Computed values

1. Li₂AgScBi₂ (Cm): PBEsol energy of mixing from Li3ScBi2 and Ag3ScBi2 in the P-3m1 structure -20.44 meV/atom